Relaxed structures from a DFT study of the reaction O-H* + Cu(hfac)(vtms) → O-Cu(vtms)* + Hhfac (first ligand exchange; vtms = vinyltrimethylsilane) on hydroxylated α-Al2O3(0001), with 15.3 bridging OH per nm²

They can include metastable forms, forms that only their symmetry keeps from distorting, and reference structures, such as a clean host or a free molecule. Many lattices were held, and may come from another functional. Learned potentials proposed many of the starting structures, and made any amorphous part.

A free molecule (10 C, 1 Cu, 6 F, 13 H, 2 O and 1 Si atoms), relaxed in r2SCAN+rVV10:
33
pbc="F F F"
Cu -0.424 -0.125 1.092
F 0.379 2.968 -2.157
C -0.254 3.453 -1.075
F -1.175 4.33 -1.501
F 0.647 4.127 -0.344
C -0.85 2.301 -0.254
O 0.02 1.465 0.114
C -2.222 2.285 -0.01
C -2.834 1.261 0.717
C -4.352 1.325 0.949
F -4.946 0.244 0.422
F -4.621 1.341 2.263
F -4.921 2.411 0.402
O -2.302 0.241 1.23
H -2.831 3.088 -0.394
C 0.015 -1.855 1.9
C 1.164 -1.241 1.39
Si 1.928 -1.598 -0.29
C 0.557 -1.936 -1.519
C 2.931 -0.115 -0.807
C 3.023 -3.106 -0.128
H -0.526 -2.601 1.319
H -0.213 -1.85 2.964
H 1.789 -0.71 2.116
H -0.09 -2.76 -1.202
H 0.977 -2.209 -2.492
H -0.073 -1.054 -1.672
H 3.718 0.104 -0.079
H 2.299 0.772 -0.896
H 3.415 -0.286 -1.774
H 2.451 -3.984 0.185
H 3.505 -3.34 -1.082
H 3.814 -2.943 0.611

A slab (49 Al, 10 C, 1 Cu, 6 F, 34 H, 86 O and 1 Si atoms), relaxed in r2SCAN+rVV10 with the first 35 atoms held:
187
Lattice="12.5758 0 0 -6.2879 10.891 0 0 0 25" pbc="T T F"
Al 0.001 0 6
Al 8.085 1.556 6
Al 3.594 3.112 6
Al -0.897 4.668 6
Al 7.187 6.224 6
Al 2.696 7.78 6
Al -1.796 9.335 6
O 11.002 0.59 6.137
O 1.299 1.069 6.137
O 3.871 1.453 6.137
O 6.511 2.146 6.137
O 9.383 2.625 6.137
O -0.621 3.009 6.137
O 2.019 3.702 6.137
O 4.892 4.181 6.137
O 7.464 4.565 6.137
O -2.472 5.258 6.137
O 0.401 5.737 6.137
O 2.972 6.121 6.137
O 5.612 6.814 6.137
O -4.091 7.293 6.137
O -1.519 7.677 6.137
O 1.121 8.369 6.137
O 3.994 8.848 6.137
O 6.565 9.233 6.137
O -3.37 9.925 6.137
O -0.498 10.404 6.137
O 2.074 10.789 6.137
Al 5.391 1.038 7.002
Al 0.899 2.594 7.002
Al 8.984 4.149 7.002
Al 4.492 5.705 7.002
Al 0.001 7.261 7.002
Al -4.491 8.817 7.002
Al 3.594 10.373 7.002
Al 2.696 0.518 7.279
Al 10.78 2.075 7.279
Al 6.29 3.63 7.278
Al 1.797 5.187 7.278
Al -2.695 6.742 7.277
Al 5.391 8.3 7.279
Al 0.899 9.855 7.279
O 4.279 0.066 8.278
O 6.788 0.558 8.277
O 9.598 0.932 8.278
O -0.213 1.624 8.277
O 2.297 2.118 8.276
O 5.108 2.488 8.278
O 7.868 3.177 8.279
O 10.379 3.669 8.272
O 0.618 4.047 8.279
O 3.377 4.737 8.284
O 5.887 5.225 8.276
O 8.698 5.598 8.274
O -1.111 6.289 8.275
O 1.402 6.783 8.279
O 4.205 7.153 8.282
O 6.969 7.846 8.276
O -3.094 8.337 8.272
O -0.281 8.71 8.279
O 2.478 9.403 8.279
O 4.992 9.896 8.275
O -4.773 10.268 8.273
Al 0.004 0.002 9.15
Al 3.597 3.108 9.145
Al -0.902 4.665 9.146
Al 7.187 6.222 9.146
Al 2.694 7.785 9.15
Al -1.798 9.332 9.15
Al 8.087 1.554 9.155
Al 5.392 1.029 9.608
Al 0.895 2.595 9.609
Al 8.979 4.146 9.607
Al 4.489 5.706 9.604
Al -0.004 7.269 9.604
Al -4.491 8.819 9.603
Al 3.596 10.382 9.609
O -0.625 3.241 10.448
O 8.289 7.181 10.45
O 8.362 0.119 10.464
O 11.191 0.484 10.463
O 1.118 0.966 10.459
O 3.869 1.672 10.456
O 6.697 2.027 10.462
O 9.195 2.518 10.465
O 2.213 3.594 10.469
O 4.701 4.075 10.469
O 7.457 4.786 10.457
O -2.288 5.146 10.451
O 0.216 5.649 10.465
O 2.971 6.34 10.491
O 5.796 6.702 10.458
O -1.531 7.893 10.451
O 1.316 8.248 10.473
O 3.818 8.745 10.452
O 6.571 9.465 10.453
O -3.182 9.814 10.452
O -0.68 10.287 10.463
Al 2.7 0.505 11.392
Al 10.783 2.085 11.395
Al 6.297 3.619 11.374
Al 1.782 5.181 11.368
Al -2.72 6.73 11.376
Al 5.416 8.313 11.374
Al 0.904 9.848 11.393
Al -0.016 0.037 11.72
Al 8.065 1.567 11.73
Al 3.576 3.095 11.707
Al -0.915 4.696 11.712
Al 7.154 6.242 11.715
Al 2.719 7.816 11.716
Al -1.814 9.343 11.714
O 5.122 2.65 12.548
O 0.641 4.249 12.53
H 4.078 5.18 12.517
O 4.264 7.344 12.545
O -0.266 8.834 12.543
O 6.929 0.43 12.599
O 9.609 1.108 12.571
O -0.42 1.556 12.615
O 2.446 2 12.598
O 7.655 3.097 12.621
O -2.04 3.572 12.592
H 8.413 3.709 12.648
O 3.244 4.67 12.63
O 6.018 5.108 12.594
O 8.685 5.758 12.559
O -1.36 6.211 12.612
H -0.751 6.965 12.611
O 6.776 7.772 12.612
O -2.968 8.223 12.562
H 7.545 8.371 12.629
O 2.279 9.318 12.617
O 5.152 9.789 12.599
O -4.767 10.442 12.563
O -2.217 10.86 12.618
H 4.83 0.576 12.657
H 0.329 2.176 12.654
O 1.707 6.648 12.73
H 3.018 9.951 12.664
H 0.942 7.049 13.168
H 6.402 4.82 13.427
H 4.419 7.624 13.448
H 5.551 9.514 13.43
H 7.248 0.144 13.46
H 9.787 1.344 13.483
H 2.783 1.751 13.464
H 5.312 2.861 13.462
H -1.705 3.324 13.458
H 0.71 4.418 13.485
H 8.887 5.995 13.465
H -2.728 8.03 13.472
H -0.104 8.938 13.493
H -4.591 10.678 13.475
Cu 2.747 5.781 14.25
O 0.262 7.742 14.935
H 4.137 2.34 15.087
O 0.803 4.832 15.128
H 5.027 5.92 15.204
H 2.451 2.9 15.277
F -1.412 2.989 15.484
H 3.504 7.837 15.517
F -2.739 8.383 15.538
C 4.074 5.735 15.714
C 3.383 2.682 15.805
C 3.224 6.835 15.847
C -0.583 7.397 15.771
C -0.164 4.964 15.914
F -1.092 9.725 15.975
C -1.566 8.503 16.228
C -0.83 6.121 16.316
H 3.2 1.85 16.493
C -0.709 3.628 16.462
H 2.377 6.811 16.528
H 6.392 3.684 16.559
F 0.282 2.803 16.822
Si 3.964 4.182 16.769
H -1.624 6.027 17.044
C 5.698 3.843 17.392
F -1.536 3.755 17.509
F -1.881 8.441 17.53
H 1.814 4.824 17.852
H 5.725 2.942 18.012
H 6.082 4.675 17.99
C 2.805 4.513 18.194
H 2.672 3.616 18.805
H 3.197 5.305 18.839

A slab (49 Al, 10 C, 1 Cu, 6 F, 34 H, 86 O and 1 Si atoms), relaxed in r2SCAN+rVV10 with the first 35 atoms held:
187
Lattice="12.5758 0 0 -6.2879 10.891 0 0 0 25" pbc="T T F"
Al 0.001 0 6
Al 8.085 1.556 6
Al 3.594 3.112 6
Al -0.897 4.668 6
Al 7.187 6.224 6
Al 2.696 7.78 6
Al -1.796 9.335 6
O 11.002 0.59 6.137
O 1.299 1.069 6.137
O 3.871 1.453 6.137
O 6.511 2.146 6.137
O 9.383 2.625 6.137
O -0.621 3.009 6.137
O 2.019 3.702 6.137
O 4.892 4.181 6.137
O 7.464 4.565 6.137
O -2.472 5.258 6.137
O 0.401 5.737 6.137
O 2.972 6.121 6.137
O 5.612 6.814 6.137
O -4.091 7.293 6.137
O -1.519 7.677 6.137
O 1.121 8.369 6.137
O 3.994 8.848 6.137
O 6.565 9.233 6.137
O -3.37 9.925 6.137
O -0.498 10.404 6.137
O 2.074 10.789 6.137
Al 5.391 1.038 7.002
Al 0.899 2.594 7.002
Al 8.984 4.149 7.002
Al 4.492 5.705 7.002
Al 0.001 7.261 7.002
Al -4.491 8.817 7.002
Al 3.594 10.373 7.002
Al 2.695 0.518 7.278
Al 10.78 2.074 7.279
Al 6.289 3.63 7.277
Al 1.797 5.189 7.28
Al -2.694 6.743 7.276
Al 5.388 8.299 7.28
Al 0.9 9.853 7.279
O 4.275 0.066 8.277
O 6.788 0.559 8.275
O 9.6 0.932 8.277
O -0.214 1.623 8.278
O 2.296 2.118 8.281
O 5.107 2.489 8.277
O 7.869 3.177 8.279
O 10.381 3.67 8.275
O 0.619 4.042 8.278
O 3.377 4.733 8.28
O 5.888 5.224 8.277
O 8.699 5.598 8.276
O -1.115 6.288 8.274
O 1.401 6.782 8.278
O 4.208 7.154 8.28
O 6.969 7.845 8.278
O -3.095 8.337 8.273
O -0.283 8.71 8.273
O 2.48 9.402 8.279
O 4.992 9.894 8.276
O -4.774 10.267 8.277
Al 0.001 0 9.148
Al 8.088 1.552 9.15
Al 3.596 3.113 9.146
Al -0.896 4.666 9.143
Al 7.187 6.221 9.145
Al -1.796 9.331 9.146
Al 2.699 7.782 9.17
Al 5.389 1.033 9.602
Al 0.901 2.598 9.612
Al 8.98 4.147 9.604
Al 4.486 5.707 9.603
Al 0 7.262 9.603
Al -4.495 8.816 9.604
Al 3.591 10.368 9.61
O -1.525 7.897 10.448
O 8.361 0.122 10.459
O 11.187 0.477 10.465
O 1.113 0.962 10.461
O 3.864 1.672 10.451
O 6.698 2.03 10.457
O 9.195 2.519 10.464
O -0.623 3.229 10.456
O 2.204 3.602 10.489
O 4.701 4.073 10.468
O 7.46 4.788 10.458
O -2.291 5.139 10.462
O 0.205 5.627 10.45
O 2.98 6.338 10.47
O 5.794 6.699 10.465
O 8.297 7.183 10.456
O 1.307 8.252 10.458
O 3.8 8.744 10.467
O 6.563 9.457 10.458
O -3.186 9.805 10.461
O -0.686 10.296 10.453
Al 2.695 0.502 11.379
Al 10.778 2.07 11.382
Al 6.296 3.62 11.368
Al 1.775 5.223 11.402
Al -2.688 6.736 11.37
Al 5.38 8.302 11.373
Al 0.903 9.849 11.374
Al 12.556 0.023 11.717
Al 8.063 1.571 11.722
Al 3.568 3.093 11.704
Al -0.914 4.672 11.704
Al 7.165 6.247 11.709
Al -1.81 9.348 11.713
Al 2.628 7.759 11.77
O 5.123 2.641 12.54
H 4.133 5.135 12.539
O -0.263 8.875 12.527
O 6.931 0.442 12.598
H 4.828 0.579 12.645
O 9.605 1.104 12.567
O -0.421 1.543 12.622
O 2.445 1.984 12.595
O 7.655 3.099 12.622
O -2.029 3.552 12.615
O 0.628 4.205 12.582
O 6.029 5.11 12.597
O 8.705 5.768 12.561
O -1.3 6.21 12.603
H -0.514 6.793 12.584
O 4.23 7.352 12.584
O 6.768 7.766 12.619
O -2.938 8.212 12.597
H 7.522 8.383 12.632
O 2.263 9.319 12.629
O 5.152 9.782 12.615
H 3.023 9.926 12.645
O -4.768 10.427 12.562
O -2.223 10.866 12.614
H 0.329 2.164 12.654
H 8.412 3.711 12.655
O 3.283 4.649 12.654
O 1.598 6.596 12.664
H 7.3 0.142 13.434
H 2.821 1.702 13.434
H -1.586 3.224 13.403
H 6.421 4.812 13.423
H 4.385 7.746 13.444
H -2.546 7.893 13.415
H -0.014 9.025 13.439
H 5.591 9.497 13.422
H 9.77 1.37 13.473
H 5.323 2.849 13.453
H 0.648 4.607 13.458
H 8.833 6.062 13.464
H -4.587 10.68 13.469
Cu 2.671 5.905 14.076
H 0.249 7.011 14.988
H 3.98 2.42 15.083
H 2.254 2.835 15.102
O -0.014 7.94 15.238
F 8.973 4.481 15.331
O -0.32 5.325 15.286
H 4.761 5.922 15.335
F -1.078 10.283 15.344
H 3.221 7.868 15.516
F 10.705 3.191 15.584
C -1.484 5.547 15.606
C -1.261 7.945 15.637
C 3.137 2.681 15.731
C 3.745 5.742 15.707
F -3.06 9.474 15.722
C -2.054 6.849 15.792
C 2.888 6.858 15.759
C -2.41 4.357 15.938
C -1.755 9.341 15.995
H -3.079 6.968 16.119
H 2.95 1.822 16.385
H 2 6.825 16.388
Si 3.484 4.211 16.753
H 5.914 3.796 17.086
F 9.942 4.326 17.266
H 1.103 4.637 17.31
F -1.592 9.552 17.316
C 5.05 3.939 17.744
C 2.021 4.486 17.886
H 4.969 3.051 18.378
H 5.267 4.795 18.39
H 1.867 3.612 18.526
H 2.163 5.356 18.535

A slab (49 Al, 10 C, 1 Cu, 6 F, 34 H, 86 O and 1 Si atoms), relaxed in r2SCAN+rVV10 with the first 35 atoms held:
187
Lattice="12.5758 0 0 -6.2879 10.891 0 0 0 25" pbc="T T F"
Al 0.001 0 6
Al 8.085 1.556 6
Al 3.594 3.112 6
Al -0.897 4.668 6
Al 7.187 6.224 6
Al 2.696 7.78 6
Al -1.796 9.335 6
O 11.002 0.59 6.137
O 1.299 1.069 6.137
O 3.871 1.453 6.137
O 6.511 2.146 6.137
O 9.383 2.625 6.137
O -0.621 3.009 6.137
O 2.019 3.702 6.137
O 4.892 4.181 6.137
O 7.464 4.565 6.137
O -2.472 5.258 6.137
O 0.401 5.737 6.137
O 2.972 6.121 6.137
O 5.612 6.814 6.137
O -4.091 7.293 6.137
O -1.519 7.677 6.137
O 1.121 8.369 6.137
O 3.994 8.848 6.137
O 6.565 9.233 6.137
O -3.37 9.925 6.137
O -0.498 10.404 6.137
O 2.074 10.789 6.137
Al 5.391 1.038 7.002
Al 0.899 2.594 7.002
Al 8.984 4.149 7.002
Al 4.492 5.705 7.002
Al 0.001 7.261 7.002
Al -4.491 8.817 7.002
Al 3.594 10.373 7.002
Al 2.695 0.519 7.278
Al 10.78 2.076 7.278
Al 6.288 3.631 7.278
Al 1.798 5.186 7.28
Al -2.694 6.742 7.279
Al 5.391 8.298 7.278
Al 0.899 9.855 7.278
O 4.275 0.067 8.275
O 6.788 0.558 8.274
O 9.596 0.93 8.276
O -0.216 1.623 8.277
O 2.295 2.115 8.276
O 5.106 2.488 8.275
O 7.87 3.18 8.274
O 10.382 3.671 8.276
O 0.616 4.045 8.278
O 3.377 4.735 8.279
O 5.889 5.226 8.277
O 8.701 5.599 8.278
O -1.113 6.29 8.28
O 1.398 6.786 8.283
O 4.21 7.156 8.277
O 6.972 7.844 8.278
O -3.092 8.336 8.275
O -0.28 8.71 8.28
O 2.478 9.4 8.282
O 4.989 9.892 8.275
O -4.774 10.266 8.274
Al 8.084 1.558 9.143
Al -1.796 9.335 9.146
Al -6.287 10.889 9.146
Al 3.595 3.109 9.15
Al -0.897 4.667 9.151
Al 7.188 6.221 9.152
Al 2.701 7.778 9.151
Al 5.387 1.04 9.605
Al 0.896 2.591 9.606
Al 8.98 4.15 9.607
Al 4.492 5.703 9.606
Al 0 7.265 9.61
Al -4.495 8.814 9.606
Al 3.591 10.374 9.606
O 6.699 2.041 10.446
O 8.359 0.113 10.464
O 11.189 0.48 10.453
O 1.111 0.962 10.459
O 3.866 1.677 10.457
O 9.197 2.518 10.455
O -0.622 3.232 10.462
O 2.203 3.588 10.462
O 4.703 4.074 10.462
O 7.462 4.787 10.462
O -2.286 5.142 10.467
O 0.213 5.632 10.463
O 2.973 6.348 10.457
O 5.798 6.699 10.464
O 8.299 7.184 10.462
O -1.517 7.898 10.466
O 1.305 8.263 10.492
O 3.8 8.743 10.47
O 6.561 9.453 10.451
O -3.186 9.809 10.457
O -0.689 10.295 10.451
Al 2.694 0.515 11.383
Al 10.781 2.067 11.379
Al 6.288 3.626 11.385
Al 1.798 5.182 11.369
Al -2.696 6.737 11.386
Al 5.399 8.295 11.388
Al 0.884 9.864 11.392
Al 12.559 0.013 11.712
Al 8.064 1.575 11.703
Al 3.57 3.127 11.721
Al -0.919 4.681 11.721
Al 7.166 6.24 11.722
Al 2.685 7.799 11.719
Al -1.824 9.352 11.707
O 6.909 0.456 12.549
O 9.602 1.095 12.548
O -4.762 10.428 12.546
H 4.82 0.607 12.616
O -0.429 1.527 12.628
O 2.441 1.997 12.602
O 5.113 2.656 12.556
O 7.663 3.085 12.625
O -2.041 3.546 12.609
O 0.626 4.217 12.564
O 3.172 4.657 12.62
O 6.041 5.105 12.604
H 3.94 5.257 12.634
O 8.708 5.762 12.565
O -1.32 6.206 12.628
O 1.568 6.66 12.604
H -0.568 6.824 12.634
O 4.22 7.322 12.571
O 6.76 7.759 12.621
O -2.938 8.218 12.606
O -0.281 8.903 12.588
O 5.129 9.778 12.566
H 3.052 9.964 12.6
O -2.219 10.877 12.609
H 0.329 2.138 12.663
H 8.414 3.705 12.653
H 7.502 8.387 12.66
O 2.305 9.334 12.679
H 9.757 1.393 13.448
H 2.815 1.712 13.441
H -1.65 3.256 13.439
H 6.414 4.824 13.445
H 2.017 6.296 13.375
H -2.54 7.918 13.428
H 7.116 0.324 13.481
H 5.297 2.87 13.471
H 0.788 4.468 13.474
H 8.867 6.008 13.477
H 4.43 7.578 13.471
H -0.202 9.283 13.467
H 5.389 9.563 13.466
H -4.611 10.65 13.465
H 0.639 7.526 14.434
H -1.932 9.445 14.948
Cu 2.304 9.32 14.988
H 2.875 6.832 15.13
O 7.776 0.248 15.215
O 4.132 10.01 15.269
F -5.886 10.622 15.292
F 6.368 2.457 15.381
C 0.98 7.87 15.413
C 10.684 0.299 15.595
C 8.425 1.262 15.581
C 9.806 1.383 15.747
F -0.026 1.812 15.743
F 8.162 3.649 15.669
H -0.902 10.652 15.712
C 2.274 7.49 15.76
H -1.732 6.439 15.949
C -1.453 9.725 15.892
C 12.157 0.549 15.966
C 7.57 2.483 15.968
H 10.209 2.335 16.068
Si -0.36 8.392 16.615
H -2.261 9.95 16.597
H 2.639 7.588 16.782
C -1.386 6.85 16.905
F 12.333 0.299 17.279
F 7.361 2.469 17.302
H -0.802 6.071 17.404
H -2.267 7.059 17.52
H 1.033 9.894 18.017
C 0.418 9.006 18.199
H 1.05 8.248 18.669
H -0.353 9.286 18.924

A slab (49 Al, 10 C, 1 Cu, 6 F, 34 H, 86 O and 1 Si atoms), relaxed in r2SCAN+rVV10 with the first 35 atoms held:
187
Lattice="12.5758 0 0 -6.2879 10.891 0 0 0 25" pbc="T T F"
Al 0.001 0 6
Al 8.085 1.556 6
Al 3.594 3.112 6
Al -0.897 4.668 6
Al 7.187 6.224 6
Al 2.696 7.78 6
Al -1.796 9.335 6
O 11.002 0.59 6.137
O 1.299 1.069 6.137
O 3.871 1.453 6.137
O 6.511 2.146 6.137
O 9.383 2.625 6.137
O -0.621 3.009 6.137
O 2.019 3.702 6.137
O 4.892 4.181 6.137
O 7.464 4.565 6.137
O -2.472 5.258 6.137
O 0.401 5.737 6.137
O 2.972 6.121 6.137
O 5.612 6.814 6.137
O -4.091 7.293 6.137
O -1.519 7.677 6.137
O 1.121 8.369 6.137
O 3.994 8.848 6.137
O 6.565 9.233 6.137
O -3.37 9.925 6.137
O -0.498 10.404 6.137
O 2.074 10.789 6.137
Al 5.391 1.038 7.002
Al 0.899 2.594 7.002
Al 8.984 4.149 7.002
Al 4.492 5.705 7.002
Al 0.001 7.261 7.002
Al -4.491 8.817 7.002
Al 3.594 10.373 7.002
Al 2.695 0.519 7.278
Al 10.78 2.076 7.278
Al 6.288 3.631 7.278
Al 1.798 5.186 7.28
Al -2.694 6.742 7.279
Al 5.391 8.298 7.278
Al 0.899 9.855 7.278
O 4.275 0.067 8.276
O 6.788 0.558 8.274
O 9.596 0.931 8.276
O -0.216 1.623 8.277
O 2.296 2.115 8.276
O 5.106 2.488 8.275
O 7.87 3.18 8.274
O 10.382 3.671 8.276
O 0.616 4.045 8.278
O 3.377 4.735 8.279
O 5.889 5.226 8.277
O 8.701 5.599 8.279
O -1.113 6.29 8.28
O 1.398 6.786 8.283
O 4.21 7.156 8.278
O 6.972 7.844 8.278
O -3.092 8.337 8.276
O -0.28 8.71 8.28
O 2.478 9.4 8.282
O 4.989 9.892 8.275
O -4.774 10.266 8.274
Al 8.084 1.558 9.142
Al -1.796 9.335 9.147
Al -6.287 10.889 9.146
Al 3.595 3.109 9.15
Al -0.897 4.667 9.151
Al 7.188 6.221 9.152
Al 2.701 7.779 9.151
Al 5.386 1.04 9.605
Al 0.896 2.592 9.607
Al 8.98 4.151 9.606
Al 4.492 5.703 9.606
Al 0 7.265 9.61
Al -4.494 8.815 9.606
Al 3.591 10.374 9.605
O 6.699 2.042 10.445
O 8.359 0.113 10.463
O 11.189 0.48 10.452
O 1.111 0.962 10.459
O 3.866 1.677 10.457
O 9.197 2.519 10.454
O -0.622 3.232 10.462
O 2.204 3.589 10.462
O 4.702 4.075 10.463
O 7.462 4.787 10.462
O -2.286 5.142 10.468
O 0.213 5.632 10.464
O 2.973 6.348 10.458
O 5.798 6.699 10.464
O 8.299 7.184 10.462
O -1.517 7.898 10.466
O 1.304 8.264 10.492
O 3.8 8.743 10.469
O 6.561 9.454 10.451
O -3.186 9.809 10.458
O -0.689 10.294 10.451
Al 2.695 0.515 11.384
Al 10.781 2.067 11.378
Al 6.288 3.626 11.385
Al 1.798 5.183 11.37
Al -2.696 6.737 11.385
Al 5.4 8.294 11.387
Al 0.884 9.864 11.392
Al 12.559 0.013 11.711
Al 8.063 1.575 11.7
Al 3.569 3.128 11.721
Al -0.92 4.682 11.722
Al 7.166 6.24 11.721
Al 2.685 7.798 11.719
Al -1.824 9.352 11.709
O 6.907 0.456 12.544
O 9.601 1.097 12.548
O -4.763 10.427 12.545
H 4.821 0.607 12.616
O -0.43 1.526 12.628
O 2.441 1.997 12.603
O 5.112 2.656 12.555
O 7.663 3.083 12.626
O -2.04 3.546 12.611
O 0.626 4.216 12.562
O 3.171 4.657 12.621
O 6.041 5.105 12.605
H 3.938 5.257 12.635
O 8.708 5.762 12.565
O -1.32 6.207 12.629
O 1.566 6.663 12.607
H -0.567 6.822 12.64
O 4.22 7.322 12.57
O 6.759 7.758 12.621
O -2.939 8.217 12.605
O -0.28 8.902 12.591
O 5.128 9.779 12.562
H 3.056 9.97 12.585
O -2.218 10.877 12.611
H 0.329 2.137 12.662
H 8.413 3.705 12.654
H 7.5 8.388 12.661
O 2.311 9.339 12.673
H 9.747 1.411 13.444
H 2.816 1.711 13.441
H -1.643 3.254 13.437
H 6.416 4.824 13.445
H 2.01 6.301 13.381
H -2.537 7.914 13.424
H 7.118 0.321 13.476
H 5.295 2.873 13.47
H 0.797 4.453 13.474
H 8.866 6.012 13.476
H 4.434 7.578 13.469
H -0.205 9.278 13.472
H 5.373 9.578 13.47
H -4.61 10.646 13.465
H 0.651 7.52 14.522
Cu 2.352 9.335 14.956
H 2.926 6.832 15.108
H -1.965 9.231 15.131
O 7.784 0.242 15.186
O 4.166 10.067 15.245
F -5.867 10.731 15.3
F 6.318 2.405 15.363
C 1.055 7.89 15.468
C 10.688 0.359 15.584
C 8.406 1.268 15.565
H -0.91 10.581 15.553
C 9.783 1.42 15.742
F -0.06 1.913 15.733
F 8.074 3.646 15.669
C 2.364 7.513 15.751
C -1.398 9.687 15.95
C 12.153 0.643 15.962
C 7.517 2.461 15.957
H 10.161 2.379 16.072
H -1.604 6.485 16.483
H 2.787 7.637 16.748
Si -0.185 8.501 16.736
H -2.133 10.016 16.694
F 12.325 0.406 17.279
F 7.302 2.43 17.29
C -1.114 6.985 17.326
H -0.44 6.262 17.794
H 1.233 10.228 17.826
H -1.889 7.247 18.054
C 0.715 9.322 18.154
H 1.455 8.656 18.608
H 0.011 9.611 18.941

A slab (49 Al, 10 C, 1 Cu, 6 F, 34 H, 86 O and 1 Si atoms), relaxed in r2SCAN+rVV10 with the first 35 atoms held:
187
Lattice="12.5758 0 0 -6.2879 10.891 0 0 0 25" pbc="T T F"
Al 0.001 0 6
Al 8.085 1.556 6
Al 3.594 3.112 6
Al -0.897 4.668 6
Al 7.187 6.224 6
Al 2.696 7.78 6
Al -1.796 9.335 6
O 11.002 0.59 6.137
O 1.299 1.069 6.137
O 3.871 1.453 6.137
O 6.511 2.146 6.137
O 9.383 2.625 6.137
O -0.621 3.009 6.137
O 2.019 3.702 6.137
O 4.892 4.181 6.137
O 7.464 4.565 6.137
O -2.472 5.258 6.137
O 0.401 5.737 6.137
O 2.972 6.121 6.137
O 5.612 6.814 6.137
O -4.091 7.293 6.137
O -1.519 7.677 6.137
O 1.121 8.369 6.137
O 3.994 8.848 6.137
O 6.565 9.233 6.137
O -3.37 9.925 6.137
O -0.498 10.404 6.137
O 2.074 10.789 6.137
Al 5.391 1.038 7.002
Al 0.899 2.594 7.002
Al 8.984 4.149 7.002
Al 4.492 5.705 7.002
Al 0.001 7.261 7.002
Al -4.491 8.817 7.002
Al 3.594 10.373 7.002
Al 2.696 0.518 7.279
Al 10.78 2.074 7.278
Al 6.289 3.631 7.279
Al 1.798 5.187 7.278
Al -2.695 6.743 7.277
Al 5.39 8.299 7.28
Al 0.899 9.855 7.278
O 4.277 0.067 8.277
O 6.788 0.559 8.276
O 9.599 0.932 8.278
O -0.215 1.622 8.277
O 2.296 2.117 8.277
O 5.109 2.49 8.28
O 7.87 3.178 8.279
O 10.38 3.67 8.274
O 0.618 4.043 8.275
O 3.379 4.734 8.282
O 5.888 5.225 8.281
O 8.699 5.599 8.276
O -1.115 6.291 8.272
O 1.401 6.782 8.275
O 4.208 7.154 8.281
O 6.969 7.844 8.28
O -3.094 8.336 8.275
O -0.283 8.711 8.275
O 2.481 9.403 8.277
O 4.992 9.894 8.277
O -4.774 10.266 8.275
Al 0.003 -0.001 9.149
Al 3.595 3.109 9.149
Al -0.896 4.668 9.139
Al 2.695 7.782 9.149
Al -1.797 9.334 9.149
Al 8.087 1.554 9.152
Al 7.188 6.221 9.152
Al 5.39 1.037 9.608
Al 0.899 2.594 9.607
Al 8.98 4.148 9.605
Al 4.489 5.706 9.61
Al -0.002 7.265 9.603
Al -4.494 8.816 9.607
Al 3.594 10.373 9.608
O 0.207 5.63 10.441
O 1.312 8.263 10.448
O 8.363 0.12 10.462
O 11.189 0.476 10.464
O 1.112 0.96 10.454
O 3.865 1.677 10.451
O 6.701 2.032 10.463
O 9.197 2.518 10.464
O -0.624 3.231 10.452
O 2.21 3.6 10.467
O 4.7 4.08 10.483
O 7.463 4.788 10.46
O -2.291 5.146 10.456
O 2.972 6.335 10.476
O 5.795 6.699 10.471
O 8.297 7.185 10.464
O -1.52 7.898 10.459
O 3.809 8.741 10.464
O 6.562 9.455 10.459
O -3.183 9.808 10.458
O -0.683 10.298 10.46
Al 2.699 0.51 11.384
Al 10.783 2.072 11.383
Al 6.296 3.627 11.383
Al 1.78 5.188 11.377
Al -2.695 6.739 11.386
Al 5.394 8.298 11.389
Al 0.901 9.85 11.381
Al 12.56 0.02 11.717
Al 8.07 1.571 11.723
Al 3.578 3.117 11.715
Al -0.928 4.683 11.695
Al 7.166 6.245 11.721
Al 2.676 7.797 11.715
Al -1.816 9.351 11.717
O 5.124 2.632 12.534
O 0.618 4.217 12.538
O 1.525 6.673 12.546
O 6.948 0.439 12.615
H 4.808 0.604 12.64
O 9.616 1.097 12.562
O -0.408 1.553 12.616
O 2.431 1.999 12.558
H 0.349 2.167 12.597
O 7.666 3.094 12.628
O -2.048 3.557 12.593
H 8.429 3.701 12.646
O 6.054 5.103 12.618
O 8.708 5.767 12.568
O -1.312 6.2 12.616
H -0.57 6.833 12.605
O 4.212 7.326 12.579
O 6.764 7.765 12.624
O -2.936 8.216 12.606
H 7.518 8.381 12.645
O -0.272 8.877 12.555
O 2.274 9.315 12.625
O 5.15 9.781 12.615
H 3.027 9.932 12.645
O -4.762 10.43 12.552
O -2.224 10.869 12.613
O 3.165 4.625 12.701
H 3.907 5.262 12.695
H 7.36 0.132 13.428
H -1.665 3.304 13.439
H 0.738 4.572 13.419
H 6.52 4.802 13.405
H -2.552 7.947 13.445
H 5.564 9.508 13.439
H 9.814 1.319 13.473
H 2.618 1.794 13.477
H 5.321 2.757 13.461
H 8.884 6.025 13.474
H 1.614 6.54 13.495
H 4.334 7.677 13.462
H -0.112 9.108 13.471
H -4.575 10.653 13.464
H 5.275 4.071 14.746
Cu 2.766 4.423 14.968
H 5.108 1.037 15.109
O 1.653 2.76 15.15
O 1.147 5.576 15.167
H 4.524 6.282 15.199
F 0.542 0.368 15.28
F -0.736 7.424 15.279
F 11.142 1.247 15.497
C 0.442 2.753 15.467
C 0.003 5.166 15.511
H 3.425 1.042 15.637
C -0.423 3.846 15.642
C 4.652 4.174 15.637
F -2.269 5.932 15.644
C -0.138 1.375 15.835
C 4.211 5.472 15.856
C -0.993 6.27 15.901
C 4.456 1.148 15.984
H -1.443 3.658 15.951
H 4.67 0.306 16.65
H 7.203 2.611 16.822
H 3.774 5.771 16.808
Si 4.727 2.768 16.873
F -0.062 1.217 17.174
F -0.901 6.497 17.229
C 6.453 2.783 17.601
H 2.433 3.051 17.782
H 6.682 3.74 18.077
C 3.443 3.049 18.201
H 6.568 1.995 18.352
H 3.597 4.001 18.718
H 3.486 2.257 18.956
